{"formula": "Li₆CS", "sg": "P6̄m2", "case": "+3% (0001) biaxial strain, out-of-plane dimension fixed", "xc": "r2SCAN", "DOS near E_F (about ±0.2 eV) [states/eV per atom]": 0.080}
{"formula": "Al3GaAs4", "sg": "P-43m", "case": "-2.25% biaxial strain in the (111) plane", "xc": "PBEsol", "strain-induced change in total energy [meV per atom]": 12.10, "average in-plane stress (tensile positive) [GPa]": -3.836}
{"formula": "LaPrZn₆Si₄", "sg": "P6/mmm", "xc": "PBEsol", "cell volume per atom [Å³/atom]": 17.3}
{"formula": "NbW", "sg": "Cmm2", "xc": "PBEsol", "ρ_calc [g cm⁻³]": 13.96, "mean nearest-neighbour distance [Å]": 2.746, "lattice parameter a [Å]": 3.194, "b [Å]": 4.529, "lattice constant c [Å]": 13.65, "mean radius of the first coordination shell around the niobium site [Å]": 2.937}